Calculated properties

Q: What does ωB97M-V//ωB97X-D3(BJ) give for the gas-phase dissociative ionization e⁻ + SnMe3(CH2tBu) → SnMe3 + CH2tBu⁺ (rearranged) + 2 e⁻ (remark: not checked against measurements)?
A: The thermochemical threshold energy at 0 K is 9.28 eV.

Q: What does rev-vdW-DF2//r2SCAN+rVV10 give for the reaction Hf(hfac)* + Cl* + Hhfac(g) → Hf(hfac)2* + HCl(g) at a top Hf atom (originally bonded to 4 O and 3 Cl) on chlorinated m-HfO2(-111), Cl areal density 9.2 × 10¹⁴ cm⁻² (1.31 nm² surface cell) (remark: not checked against measurements; includes the strain of a crowded layer; may include a rearrangement of the surface)?
A: The reaction energy of the ligand's uptake is -0.19 eV.

Q: What does rev-vdW-DF2 give for OH adsorbed on Mo(110) precovered with 6.2 O per nm² (1.12 nm² cell)?
A: The shortest bond from adsorbate O to surface Mo is 2.12 Å and the O-H bond length within the adsorbate is 0.98 Å.

Task: estimate the r2SCAN result for Pt on Zr's site in monoclinic ZrO2 [P21/c] (charge 0) (remark: such values missed their lab check).
Answer: initial-state O 1s binding-energy shift from the perfect crystal (one atom 2.0 Å from the defect's centre, the 3rd highest in value of 3 sorts there) 0.41 eV, initial-state O 1s binding-energy shift from the perfect crystal (mean over 2 atoms 2.0 Å from the defect's centre, the 2nd highest in value of 3 sorts there) 0.67 eV, initial-state O 1s binding-energy shift from the perfect crystal (one atom 2.0 Å from the defect's centre, the highest in value of 3 sorts there) 0.90 eV, initial-state O 1s binding-energy shift from the perfect crystal (one atom 2.1 Å from the defect's centre, the lower in value of 2 sorts there) 0.23 eV, initial-state O 1s binding-energy shift from the perfect crystal (one atom 2.1 Å from the defect's centre, the higher in value of 2 sorts there) 0.38 eV and initial-state O 1s binding-energy shift from the perfect crystal (one atom 2.9 Å from the defect's centre) -0.65 eV

Q: What does r2SCAN give for an In atom (neighbours O at 2.06, 2.07, 2.10, 2.30 and 2.34 Å; nearest metal Ga at 3.08 Å; 5.64 Å from the defect) at an O vacancy (charge +1; the missing O was bonded to 1 In and 2 Zn; nearest metals Zn at 2.0 Å, Zn at 2.3 Å, In at 2.3 Å, Ga at 3.3 Å and Ga at 3.5 Å) in amorphous In-Ga-Zn oxide (In:Ga:Zn = 1:1:2) (remark: not checked against measurements; a learned potential made the glass; it may ionize in a larger cell; this method's Ga and In couplings were 30 to 70% too small in two measured radicals; the isotropic part lacks core polarization; this form is never the stable one in HSE06)?
A: The isotropic ¹¹⁵In hyperfine coupling is 153 MHz, the principal ¹¹⁵In hyperfine value (smallest in size) is 152 MHz, the principal ¹¹⁵In hyperfine value (middle in size) is 153 MHz and the principal ¹¹⁵In hyperfine value (largest in size) is 154 MHz.

Task: estimate the ωB97X-D3(BJ) result for gaseous Si(CF3)F2 (name: difluoro(trifluoromethyl)silicon).
Answer: zero-point energy 0.544 eV, lowest harmonic wavenumber 48 cm-1 and highest harmonic wavenumber 1206 cm-1

Q: What does r2SCAN-D4//ωB97X-D3(BJ) give for gaseous MoOBr2 (remark: the singlet is spin-contaminated, so the true gap may be twice this)?
A: The energy of the singlet relative to the triplet is 24.3 kJ/mol.

Task: estimate the DD-PBE0 result for the F_O defect in a-In-Ga-Zn-O with a cation ratio of In:Ga:Zn = 1:4:1 (in place of an O atom that was bonded to Ga at 1.81 and 1.87 Å and Zn at 1.94 Å, Fermi level at the bottom of the conduction band, with 1/2 F2 and 1/2 O2 as references) (remark: a learned potential made the glass; not checked against measurements; one site in one model).
Answer: formation energy (charge +1) 0.38 eV and formation energy (charge -1) 0.47 eV

Q: What does r2SCAN-D4//ωB97X-D3(BJ) give for the gas-phase dissociative electron attachment e⁻ + ZrCl(OEt) → ZrCl + OEt⁻ (remark: not checked against measurements; a ground state's spin is unsure)?
A: The thermochemical threshold energy at 0 K is 3.48 eV.

Q: What does r2SCAN give for polar orthorhombic (Pca21) Hf0.5Zr0.5O2 with Co on 6.25% of the cation sites and compensating vacancies on 3.12% of the O sites (stress-free cell, one SQS of composition Hf15Zr15Co2O62, uniform +P to -P reversal, polar ↔ spacer layers) (remark: the same calculation in r2SCAN+rVV10 missed its lab check; real films switch at far lower fields)?
A: The intrinsic coercive field from the path's steepest slope (forward) is 10.0 MV/cm and the intrinsic coercive field from the path's steepest slope (backward) is 4.9 MV/cm.

Task: estimate the rev-vdW-DF2 result for the reaction CH3C(O)CHC(CH2)O* → CH3CCHC(CH2)O* + O* on Co/Si-terminated CoSi(100) precovered with 15.4 Si per nm² (1.17 nm² cell) (remark: this method missed its lab check on clean surfaces' barriers; the surface itself rearranges; an adsorbed state may be short-lived; the layer rearranges into a higher form than its reference, and a lower one may exist).
Answer: activation barrier from the adsorbed reactant 0.43 eV

Q: What does PBE0-D3(BJ)//ωB97X-D3(BJ) give for the gas-phase ion-pair formation e⁻ + NbFCl3 → NbFCl2⁺ + Cl⁻ + e⁻ (remark: not checked against measurements)?
A: The thermochemical threshold energy at 0 K is 8.74 eV.

Task: estimate the r2SCAN+rVV10 result for orthorhombic Pca2_1 Hf0.5Zr0.5O2 doped with Ge on 6.25% of the cation sites, with uncompensated vacancies on 3.12% of the O sites (zero stress, single Hf15Zr15Ge2O62 SQS, single domain, axis 1 ∥ long axis, axis 3 ∥ P (fluorite reference)) (remark: functionals disagree widely).
Answer: clamped-ion piezoelectric constant e33 0.63 C/m² and internal-strain part of the piezoelectric constant e33 -2.70 C/m²

Q: What does HISS give for a near-interface Si dangling bond with three C back-bonds at SiO2/4H-SiC(1-100) (0.3 Å into the 4H-SiC from interface 1, Fermi level at the VBM of 4H-SiC, against H2 molecules) (remark: one site in one model; not checked against measurements)?
A: The formation energy from the H-passivated site (charge +1) is -0.19 eV, the formation energy from the H-passivated site (charge 0) is 1.67 eV and the formation energy from the H-passivated site (charge -1) is 5.11 eV.

Q: What does r2SCAN+rVV10 with HSE06 band edges give for the point defect As_i in 2H-molybdenum disulphide (growth conditions chosen to minimise the dopant's formation energy, As chemical potential 0 eV referenced to the element) (remark: a lower state may be missing; not checked against measurements)?
A: The formation energy with Fermi level at valence band top (charge +3) is 3.19 eV, the formation energy with Fermi level at valence band top (charge +2) is 3.27 eV, the formation energy with Fermi level at valence band top (charge +1) is 3.73 eV, the formation energy with Fermi level at valence band top (charge 0) is 4.55 eV, the formation energy with Fermi level at valence band top (charge -1) is 5.17 eV and the formation energy with Fermi level at valence band top (charge -2) is 6.98 eV.

Task: estimate the ωB97M-V//ωB97X-D3(BJ) result for gaseous VOF⁻ (quartet, anion of: fluorooxovanadium) (remark: the doublet is spin-contaminated, so the true gap may differ much).
Answer: electronic energy of the doublet relative to the quartet 0.36 eV